Computed values

a-InGaZnO<sub>4</sub> (cooling rate 270 K/ps), O atom (neighbours Zn at 1.92 Å (which has 4 O), Ga at 1.99 Å (5 O), In at 2.05 Å (4 O), Zn at 2.14 Å (5 O); 1.76 Å from the defect) at an O vacancy (charge +2; the missing O was bonded to 2 In and 2 Zn; nearest metals Zn at 1.6 Å, Zn at 1.9 Å, In at 2.5 Å, In at 2.6 Å and Ga at 3.0 Å) / r²SCAN with a full core hole (remark: such values missed their lab check; a learned potential made the glass; includes a lasting rearrangement of the glass) / shift of the onset of the O K-edge absorption (relative to the same atom without the defect) -0.44 eV / shift of the centroid of the O K-edge absorption (relative to the same atom without the defect) 0.26 eV